{"formula": "trigonal SrCaAu2Sn2(11-20) surface", "sg": "P-3m1", "case": "t_film = 7.2 Å", "xc": "r²SCAN", "average DOS within approximately ±0.2 eV of the Fermi level [states/eV per atom]": 0.484}
{"formula": "monoclinic GaAlSTe2", "sg": "Cc", "xc": "r²SCAN", "directionally averaged hole effective mass (harmonic mean) [mₑ]": 0.506, "polycrystalline shear modulus in the Voigt-Reuss-Hill approximation [GPa]": 18.48, "Young's modulus E in the Hill approximation [GPa]": 45.04, "Poisson's ratio (Hill)": 0.218, "longitudinal sound speed in the polycrystalline material [km s⁻¹]": 3.436, "transverse sound velocity vt of the polycrystalline aggregate [km s⁻¹]": 2.063}
{"formula": "orthorhombic Pd3In2Sb", "sg": "Cmcm", "xc": "r²SCAN", "cell parameter a [Å]": 12.18, "b lattice parameter [Å]": 7.116, "c [Å]": 5.599, "D_calc [g cm⁻³]": 9.177, "average distance from each atom to its closest neighbor [Å]": 2.713, "minimum distance between any two atoms [Å]": 2.676}
{"formula": "hexagonal SrCuSb", "sg": "P6_3/mmc", "case": "substitutional lutetium impurity at the strontium site (LuSr), x_Lu = 25%", "xc": "r²SCAN", "average DOS within approximately ±0.4 eV of the Fermi level [states/eV per atom]": 0.320}
{"formula": "tetragonal In4Sn5", "sg": "I4/mmm", "xc": "optB88-vdW", "remark": "doubtful", "average DOS within approximately ±0.4 eV of the Fermi level [states/eV per atom]": 0.466}
{"formula": "orthorhombic germylpotassium", "sg": "Pmn2_1", "case": "neutral vacancy on the hydrogen sublattice (VH) (site 2 of 2), 40-site supercell", "xc": "HISS", "remark": "doubtful", "calculated maximum gap around the Fermi energy [eV]": 2.046}
{"formula": "orthorhombic MgV4O10", "sg": "Amm2", "case": "substitutional titanium impurity at the vanadium site (Ti_{V}) (9-fold site), substituted fraction x = 1/12", "xc": "GGA-PBEsol", "ΔE_sub [eV]": -1.93}
{"formula": "rhombohedral Ba6Ni5O15", "sg": "R32", "case": "substitutional aluminum impurity at the nickel site (AlNi) (site 3 of 3), substituted fraction x = 1/5", "xc": "GGA-PBEsol", "total spin magnetic moment of the cell [μ_B]": 2.997, "max. atomic spin moment ms [μ_B]": 1.696}
{"formula": "ytterbium trialuminide", "case": "(311) thin film, thickness ≈ 8 Å, Pb substituted for the outermost Al", "xc": "HSE", "calculated band-gap energy [eV]": 0.00}
{"formula": "honeycomb layered Na3SbCo2O6(010) surface", "case": "t_film = 13.6 Å", "xc": "r²SCAN+rVV10", "max. atomic spin moment ms [μ_B]": 2.637}
{"formula": "V3WCr", "sg": "C2/m", "case": "(001) surface, 11.7 Å film", "xc": "N12", "remark": "doubtful: it includes the strain energy of another functional's geometry", "γ_surf [J/m2]": 3.15}
{"formula": "orthorhombic Pt2B", "sg": "Fddd", "xc": "PET-MAD-S 1.6 (machine-learned potential)", "formation energy per atom [eV per atom]": -0.27}